Crystal; Space group; System; Method; Remark; Substitution energy [eV]
InAlBP3; P3m1, no. 156; As dopant on a P site (next to 1 B), on 1 of 27 sublattice sites; SevenNet-l3i5 (machine-learned potential); -; 0.52
V-Rh-Pt compound V6RhPt; Pm-3, no. 200; Co dopant on a Rh site, on 1 of 4 sublattice sites; DFT-r2SCAN; -; 0.89
iron cobalt nickel selenide (FeCo2NiSe6); R3, no. 146; Mn dopant on a Co site (site 2 of 2), on 1 of 6 sublattice sites; DFT-HSE06; -; -3.08
α′-Ag3In; -; Ni dopant on an Ag site, on 1 of 24 sublattice sites; DFT (LDA); doubtful: it includes the strain energy of another functional's geometry; 0.55
Ba2Ca2PBiO; I4mm, no. 107; K dopant on a Ba site (6-fold site), on 1 of 10 sublattice sites; DFT-PBEsol; doubtful; 1.49
Cs2Rb2OBr2; I4/mmm; S substituting for O, 1 in 5; SevenNet-0 (machine-learned potential); -; 0.63
ramsdellite-type titania; -; Cu dopant on a Ti site, on 1 of 8 sublattice sites; SevenNet-0 (machine-learned potential); -; 9.12
magnesium aluminum selenide (MgAl2Se4); I-4, no. 82; As dopant on a Se site, on 1 of 20 sublattice sites; DFT-PBEsol; -; 2.21
6R-tantalum(IV) selenide; -; W dopant on a Ta site (site 1 of 2), on 1 of 8 sublattice sites; optB88-vdW; doubtful: it includes the strain energy of another functional's geometry; 1.62
Ruddlesden–Popper Sr3Ti2O7; -; Co dopant on a Ti site, on 1 of 4 sublattice sites; DFT-PBEsol; -; 7.19
Cu3PSe4; Pmn21; Cd substituting for Cu (site 1 of 2), 1 in 12; DFT-HSE06; doubtful: it includes the strain energy of another functional's geometry; 0.64
Hf-Cu-In compound HfCu8In3; Cm, no. 8; Sn dopant on an In site (next to 12 Cu, 3 Hf and 1 In), on 1 of 9 sublattice sites; r2SCAN+SOC; doubtful: it includes the strain energy of another functional's geometry; 0.48
Bi2Te3-type In2Te3; R-3m; I substituting for Te (6-fold site), 1 in 21; HSE06+D3(BJ); -; -0.87
CsRbTe; P4/nmm; Sb substituting for Te, 1 in 8; DFT-PBEsol; -; 2.57
Ti6ZnBi; Pm-3; Ge substituting for Bi, 1 in 4; DFT-HSE06; -; -1.40
Sc-Pt-Au-In compound Sc3PtAu2In3; P31m, no. 157; Cu dopant on an Au site, on 1 of 6 sublattice sites; DFT-PBEsol; -; 1.12
K3WO3F3; R3, no. 146; Rb dopant on a K site (site 2 of 3), on 1 of 12 sublattice sites; DFT-PBEsol; -; 0.21
zinc blende indium(III) nitride; -; P dopant on an In site, on 1 of 16 sublattice sites; DFT (LDA); doubtful; -0.31
gold silver indium antimonide (Au5Ag2In6Sb2); P1, no. 1; Pb dopant on an In site (site 4 of 6), on 1 of 12 sublattice sites; r2SCAN+SOC; doubtful: it includes the strain energy of another functional's geometry; 0.56
VPt3; Pm-3m; Sn substituting for Pt, 1 in 24; DFT-PBEsol; -; 0.57
In3Se4; R-3m; Hf substituting for In (6-fold site), 1 in 12; SevenNet-0 (machine-learned potential); doubtful: it includes the strain energy of another functional's geometry; -2.17
wurtzite-stannite CZGS; -; Fe dopant on a Cu site, on 1 of 8 sublattice sites; r2SCAN+rVV10; doubtful: it includes the strain energy of another functional's geometry; 0.65
La8Rh5Co; I-4; Pd substituting for Rh (site 1 of 2), 1 in 10; r2SCAN+SOC; doubtful: it includes the strain energy of another functional's geometry; -0.19
1T-tin(IV) selenide; -; Lu dopant on a Sn site, on 1 of 9 sublattice sites; DFT (LDA); doubtful: it includes the strain energy of another functional's geometry; -2.37